Computed values

With PBEsol, we obtain for tetragonal Fe4 Pt5 V1 [P4/mmm] a bulk modulus of 236 GPa.
Calculations on tetragonal ordered Hf2.5Zr0.5Co2 [P4/mmm] with PBEsol yield a net magnetic moment μ of 0.14 μB per atom.
Calculations on cubic Fe1 Ga1 Mn1 Ni1 [F-43m] with PBEsol yield a volume per atom of 11.4 Å³ per atom.
With HISS, we obtain for a slab model of the (110) surface of Ag1 Au1 Sc1 (about 7 Å thick, with Cu for the outermost Ag) an E_vac − EF of 3.96 eV.